Calculated properties

We ran r²SCAN on B1 C5 La4 (P2/m, No. 10) and found that its energy of formation is -0.35 eV per atom.
When Ac1 In1 La2 (P4/mmm, No. 123) is calculated with r2SCAN+rVV10, the energy of formation is -0.35 eV per atom.
When Br3 Cl1 Na3 Tl1 (Pm-3m, No. 221) is calculated with r2SCAN+rVV10, the energy of formation is -1.58 eV per atom.
When F6 K1 La1 Pb1 (P-6, No. 174) is calculated with r2SCAN+rVV10, the energy of formation is -3.58 eV per atom.
When I2 O12 Zn5 (R-3, No. 148) is calculated with r²SCAN, the energy of formation is -0.98 eV per atom.
When In2 O11 Ta4 (R-3c, No. 167) is calculated with HSE06, the energy of formation is -2.52 eV per atom.
We ran r2SCAN+D4 on Cl1 Ga1 Se1 (P2_1/m, No. 11) and found that its energy of formation is -1.00 eV per atom.
We ran r²SCAN on Cs1 Hf1 Na1 O3 (I4mm, No. 107) and found that its energy of formation is -2.69 eV per atom.
We ran GGA-PBEsol on C2 Lu1 U1 (R-3m, No. 166) and found that its energy of formation is -0.30 eV per atom.
When Na4 O5 W1 (P-1, No. 2) is calculated with r2SCAN+rVV10, the energy of formation is -2.21 eV per atom.
When CuZnTeI (I212121) is calculated with HSE06, the energy of formation is -0.46 eV per atom.
We ran r²SCAN on scheelite ZrGeO4 and found that its energy of formation is -2.80 eV per atom.
When Ir1 Sn4 Tc1 (P4/mmm, No. 123) is calculated with GGA-PBE, the energy of formation is 0.01 eV per atom.
When Bi1 Nb1 O4 (I4_1/a, No. 88) is calculated with HSE06, the energy of formation is -2.11 eV per atom.
When Bi1 Mo2 O8 Rb1 (Pccm, No. 49) is calculated with r2SCAN+rVV10, the energy of formation is -2.08 eV per atom.
When Ca2InS2Br3 (C2/m) is calculated with r²SCAN, the energy of formation is -1.76 eV per atom.